Formula	Space group	System	Method	Remark	Result
3C-SiC:Tl (F-43m, 1.56% of C sites, [Tl] = 7.6×10²⁰ cm⁻³)	-	periodically doped with neutral impurities, r2SCAN cell parameters from before doping, excluding SOC	LAK on r²SCAN geometries	not checked against measurements	calculated mean energy of the second-lowest majority-spin impurity band in the gap above the valence band edge 1.64 eV; calculated second-lowest majority-spin in-gap impurity band bottom above the VBM 1.47 eV; calculated top edge of the second-lowest spin-majority impurity band in the band gap relative to the valence band maximum 1.82 eV; band filling of the second-lowest majority-channel impurity band inside the gap 100 %; share on Tl of the second-lowest majority-spin impurity band in the gap 31 %; neighbor-atom character around Tl of the second-lowest in-gap impurity band in the majority-spin channel 25 %
c-boron arsenide	-	F<sub>As</sub> defect, off-site F, q = -1, total spin moment 1 μ<sub>B</sub>	HSE06 (partly with r²SCAN force constants) + T-matrix	not checked against measurements; leaves out scattering by the defect's spin or reorientation	lowest resonant phonon-scattering frequency, sharp or broad, from the scattering phase shifts 3.7 THz
TiN(111) surface with every next-layer N site occupied by NH	-	reaction N-H* + SiH2Cl2 → N-SiH2Cl* + HCl (first ligand exchange), 0.93 nm² slab cell	r²SCAN+rVV10	not checked against measurements	adsorption energy of the reactant before it reacts (negative values mean binding) -0.35 eV; reaction energy after desorption of the gaseous product, relative to the separated reactants -0.42 eV; E<sub>rxn</sub> with the gaseous product still adsorbed, relative to the separated reactants -0.73 eV; ΔE<sub>des</sub> of the gaseous product 0.30 eV
amorphous In-Ga-Zn oxide (In:Ga:Zn = 1:4:1)	-	O atom (neighbours Ga at 1.83 Å (which has 4 O), Ga at 1.92 Å (5 O), In at 2.12 Å (6 O); 3.65 Å from the defect) at an O vacancy (charge 0; the missing O was bonded to 1 In and 2 Ga; nearest metals In at 1.2 Å, Ga at 1.6 Å, Ga at 3.2 Å, Ga at 3.3 Å and Ga at 3.4 Å), 1 eV broadening, energy scale calibrated to ZnO's measured peak	r²SCAN with a full core hole	not checked against measurements; a learned potential made the glass; includes a lasting rearrangement of the glass	O K-edge absorption cross section at the 1st of 2 peaks 0.93 Mb; absolute height of the 2nd of 2 peaks in the oxygen K-edge absorption spectrum 0.81 Mb
intact N<sub>2</sub> molecule in the interstitial space of amorphous In–Ga–Zn oxide (In/Ga/Zn = 2/1/3)	-	-	HISS	a learned potential made the glass; not checked against measurements; a lower hop is often missed; one hop doesn't show how mobile it is	site-to-site standard deviation of the lowest activation energy for a single N<sub>2</sub> hop (sites beside voids, charge 0) 0.59 eV
Ru substituting for Al at the coincidence interface of Al3Sc(111) with Ti-terminated TiN(111)	-	one solute atom per 0.87 nm², matched at 1:4 surface cells, rotated by 0°, TiN strained by -3.4% and -3.4%	PBEsol	the same calculation in r2SCAN missed its lab check; an idealized interface, with no sites tried inside the TiN; the conductor would break within itself first	Rice-Wang embrittlement energy per solute atom, signed negative for embrittlers and positive for cohesion enhancers, solute ending up on the Al<sub>3</sub>Sc fracture surface 0.13 eV
Si vacancy near the Al<sub>2</sub>O<sub>3</sub>/Si(001) interface	-	1.8 Å into the Si from interface 2, the lower (001) face of Si against Al2O3, at a site bonded to 4 Si	HSE06	one site in one model; a nearby site is lower; a lower state of another sort isn't counted; includes a wider rearrangement of the stack; the carrier is trapped on other atoms nearby; this method missed its lab check	charge transition level above the Si VBM for -2 → -1, at the fixed geometry of the initial charge state 0.73 eV; reorganization energy in the final charge state, q = -2 → -1 0.40 eV; configuration-coordinate difference ΔQ between the -1 and -2 charge states 2.8 amu^½ Å
gas-phase electron-impact dissociative ionization e + BCl<sub>2</sub>(NiPr<sub>2</sub>) → BCl<sub>2</sub>⁺ + NiPr<sub>2</sub> + 2e	-	-	B2GP-PLYP-D3(BJ)//ωB97X-D3(BJ)	not checked against measurements	0 K thermochemical limit for the reaction 12.51 eV
CHCC* → CH* + C2* on the N-terminated ε-TaN(10-11) surface	-	-	harmonic transition-state theory on RPBE//rev-vdW-DF2	-	200 °C forward rate constant, log10(k/s⁻¹) -1.7; 300 °C forward rate constant, log10(k/s⁻¹) 0.7; 400 °C forward rate constant, log10(k/s⁻¹) 2.4; log10 of the backward rate constant in site⁻¹ s⁻¹ at 300 °C and unit coverages -5.0
gallium nitride	-	F<sub>i</sub>–Sc<sub>Ga</sub> complex, charge 0, spin 1/2, about Cs symmetry, nucleus: N with 4 Ga at 1.93 to 1.96 Å, 2.77 Å from the atom with the most spin	HSE06	this charge is never the stable one	¹⁴N Fermi contact hyperfine constant 13.3 MHz; ¹⁴N anisotropic hyperfine constant b (A∥ = a + 2b) 3.99 MHz; ¹⁴N nuclear quadrupole coupling constant 0.23 MHz; η<sub>Q</sub> 0.09; Voronoi atomic spin population ρ 0.073 electrons; s-projected spin magnetization within the atom's PAW sphere 0.005 electrons
germanium	-	Mg<sub>Ge</sub> defect, at the measured lattice, charge -1, spin 1/2, about Cs symmetry, nucleus: Mg with 4 Ge at 2.51 to 2.57 Å, part of the defect, 2.57 Å from the atom with the most spin	HSE06	not fully relaxed; probably depends on the cell's size; sensitive to the k-mesh	²⁵Mg nuclear quadrupole coupling constant 6.04 MHz; η<sub>Q</sub> 0.51; Voronoi atomic spin population ρ 0.073 electrons; s-projected spin magnetization within the atom's PAW sphere -0.001 electrons; p-orbital spin population in the atom's PAW sphere 0.013 electrons; d-orbital spin population in the atom's PAW sphere 0.003 electrons
α-cristobalite SiO<sub>2</sub>(101) slab bearing 4.9 single silanols (≡Si-OH) per square nanometer of surface	-	band of the bend of OH bonded to Si (the higher in wavenumber of 2 such; one mode per cell) at the reacting site before the step Zn-O-H* + Hf(NMe2)4 → Zn-O-Hf(NMe2)3* + HNMe2 (earlier: ZnMe2 binds at O-H and loses Me as CH4, then H2O replaces the grafted group's Me with OH, releasing CH4), lateral cell size 1.6 nm²	r²SCAN+rVV10	such values missed their lab check in r2SCAN+rVV10	ω<sub>harm</sub> 1152 1/cm; harmonic wavenumber after deuteration (H → D) 843 1/cm
hafnia	Pca2<sub>1</sub>	Ti<sub>Hf</sub>–N<sub>O</sub> complex, charge 0, spin 1/2, on the O site with 3 Hf at a mean 2.10 Å, about C1 symmetry, nucleus: Ti with 1 N at 1.94 Å and 6 O at 2.03 to 2.28 Å, part of the defect, 1.94 Å from the atom with the most spin	PBEsol on HSE06 geometries	transition-metal guests' couplings missed their lab check; this charge is never the stable one; the electron may be partly the host's own	⁴⁷Ti Fermi contact term a<sub>iso</sub> 3.56 MHz; axial component of the ⁴⁷Ti hyperfine tensor, (A∥ − a<sub>iso</sub>)/2 0.49 MHz
gallium arsenide	-	Ti<sub>i</sub> defect, charge +2, spin 1, about C3v symmetry, nucleus: Ti with 4 Ga at 2.66 to 2.71 Å and 6 As at 2.79 to 2.87 Å, part of the defect and with the most spin	PBEsol on HSE06 geometries	not checked against measurements	⁴⁷Ti quadrupolar coupling constant 22.3 MHz
Ga dangling bond (backed by two As and one O) with added SH near the interface of Al2O3 on Ga-terminated GaAs(001)	-	0.7 Å into GaAs from interface 1 (cation-terminated top (001) face of GaAs, in contact with Al<sub>2</sub>O<sub>3</sub>)	HISS	one site in one model; the site was built around H, so may be tight; a lower structure may be missing; the passivant also bonds to other atoms; not checked against measurements	E<sub>B</sub> vs. free SH radical, positive if bound, constant charge 0 2.95 eV; binding energy relative to the gas-phase SH radical (positive when bound), Fermi energy at the VBM of GaAs 1.55 eV; binding energy of SH relative to the free radical (positive = bound), Fermi energy at the GaAs gap centre 2.36 eV; binding energy (positive if bound) relative to a free SH radical, Fermi level at the CBM of GaAs 2.59 eV
aluminum nitride	-	Mn<sub>Al</sub> defect, charge +2, spin 1, about C3v symmetry, nucleus: Al with 4 N at 1.89 Å, 5.02 Å from the atom with the most spin	DD-PBE0 on HSE06 geometries	the isotropic part lacks core polarization	isotropic hyperfine parameter a for ²⁷Al -0.62 MHz; axial part b of the aluminum-27 hyperfine interaction (A∥ = A<sub>iso</sub> + 2b) 0.15 MHz